crystal, symmetry, method, holes' deformation potential [eV]
KNbN2, Pna21, "strained cells' levels (r²SCAN, without spin-orbit coupling)", 3.0